When a Pt-for-Cu substitution in monoclinic MgNi$_2$Cu$_3$ in C2/m (1 out of 18) is calculated with SevenNet-l3i5 (machine-learned potential), the substitution energy E$_{sub}$ is -0.9 eV.
When W substituting for Ir in VIr3 in Pm-3m (1 in 24) is calculated with SG4 (remark: doubtful: it includes the strain energy of another functional's geometry), the substitution energy E$_{sub}$ is 0.7 eV.
When a Cr-for-Al substitution in B2 IrAl in Pm$\bar{3}$m (1 out of 16) is calculated with HSE, the substitution energy E$_{sub}$ is 1.6 eV.
We ran vdW-DF2 on a Ta-for-Hf substitution in cubic HfVMn$_4$ in F$\bar{4}$3m (1 out of 4) (remark: doubtful: it includes the strain energy of another functional's geometry) and found that its substitution energy E$_{sub}$ is 0.3 eV.